| crystal | method | remark | reaction threshold energy from thermochemistry at 0 K [eV] |
|---|---|---|---|
| the gas-phase dissociative ionization e⁻ + WO(OH) → WO⁺ + OH + 2 e⁻ | CCSD(T)//ωB97X-D3(BJ) | not checked against measurements | 12.69 |